DFT results

Compound & Space group & Case & Theory & Remark & Surface energy [J/m²] \\
\hline
(010) Ga$_{3}$Al$_{2}$P$_{4}$Sb surface & No. 8 & 7.9 Å film & r2SCAN+SOC & doubtful: it includes the strain energy of another functional's geometry & 0.8 \\
SrTcO3 & C2/m & (001) surface, 12.3 Å film & MACE-MPA-0 (machine-learned potential) & - & 0.9 \\
(010) PtNi$_{5}$Al$_{6}$ surface & No. 65 & 6.2 Å film & PET-OMat-S (machine-learned potential) & - & 1.5 \\
(100) anti-B-sesquioxide-type magnesium nitride surface & - & 15.3 Å film & r2SCAN+rVV10 & doubtful: it includes the strain energy of another functional's geometry & 1.8 \\
(100) YRh$_{2}$Zn$_{4}$ surface & No. 136 & 11.0 Å film & PET-OMat-S (machine-learned potential) & - & 1.4 \\
(010) TaNb$_{2}$ surface & No. 65 & 13.9 Å film & PBEsol & - & 2.5 \\
Mn2Ag2AlS6 & C2/m & (010) surface, 10.1 Å film & r²SCAN & doubtful: it includes the strain energy of another functional's geometry & 0.4 \\
Au8Al & I4/mmm & (101) surface, 7.2 Å film & PBEsol & - & 1.2 \\
Hf2ZrC2N & P-3m1 & (10-10) surface, 11.3 Å film & HSE06 & doubtful: it includes the strain energy of another functional's geometry & 4.1 \\
(11$\bar{2}$0) ZrAuGa surface & No. 186 & 8.7 Å film & PBEsol & - & 1.9 \\
HfTaCN & P3m1 & (11-20) surface, 9.3 Å film & r2SCAN+D3(BJ) & - & 3.7 \\
WN & Pm-3m & (110) surface, 12.5 Å film & r2SCAN+SOC & - & 3.6 \\
(110) HfTiMoPd surface & No. 99 & 9.1 Å film & PBEsol & - & 2.2 \\
(110) Pt$_{2}$Pd surface & No. 139 & 9.8 Å film & EAM (force field) & - & 2.1 \\
(0001) Ru$_{2}$IrO$_{6}$ surface & No. 164 & 8.2 Å film & r²SCAN & - & 1.3 \\
OsTe2 & Pnnm & (100) surface, 10.5 Å film & MS-PBEl & doubtful: it includes the strain energy of another functional's geometry & 1.7 \\
(110) Fe$_{2}$CuAl$_{3}$ surface & No. 123 & 6.1 Å film & LDA & doubtful: it includes the strain energy of another functional's geometry & 2.3 \\
(110) Ca$_{2}$LaY surface & No. 99 & 7.9 Å film & r2SCAN+SOC & doubtful: it includes the strain energy of another functional's geometry & 0.7 \\
(010) ZrAgAl surface & No. 63 & 8.0 Å film & r2SCAN+SOC & - & 1.5 \\
Hf3CSb & Cmcm & (100) surface, 7.0 Å film & HSE06 & doubtful: it includes the strain energy of another functional's geometry & 2.2 \\
(101) Zr$_{2}$TiZn$_{3}$ surface & No. 123 & 6.1 Å film & HSE06 & doubtful: it includes the strain energy of another functional's geometry & 2.1 \\
La2SbSe & R-3m & (11-20) surface, 8.9 Å film & HSE06 & doubtful: it includes the strain energy of another functional's geometry & 0.9 \\
(001) Sc$_{2}$Zr$_{3}$C$_{4}$ surface & No. 12 & 14.1 Å film & r2SCAN+SOC & doubtful: it includes the strain energy of another functional's geometry & 1.5 \\
(110) Hf$_{2}$MoPd surface & No. 225 & 11.5 Å film & r²SCAN & - & 2.2 \\
(110) CoPt$_{2}$Cu surface & No. 123 & 7.6 Å film & PET-OMat-S (machine-learned potential) & - & 2.0 \\
USb & Pm-3m & (110) surface, 10.4 Å film & PBEsol+SOC & - & 1.0 \\
LaYInGa & F-43m & (110) surface, 10.5 Å film & rMS-RPBEl & doubtful: it includes the strain energy of another functional's geometry & 0.9 \\
(110) ordered Mg$_{0.2}$Zn$_{0.8}$Rh surface & No. 123 & 6.4 Å film & r²SCAN & - & 1.9 \\
(010) Ni$_{3}$Sn$_{2}$Sb$_{2}$ surface & No. 8 & 4.0 Å film & GAM & doubtful: it includes the strain energy of another functional's geometry & 0.7 \\
(001) Ta$_{3}$Mo surface & No. 74 & 9.2 Å film & PBEsol & - & 2.7 \\
(11$\bar{2}$0) MgHgBeS$_{3}$ surface & No. 156 & 3.9 Å film & r²SCAN & - & 0.2 \\
(001) RuGa$_{2}$ surface & No. 70 & 8.7 Å film & HSEsol & doubtful: it includes the strain energy of another functional's geometry & 2.2 \\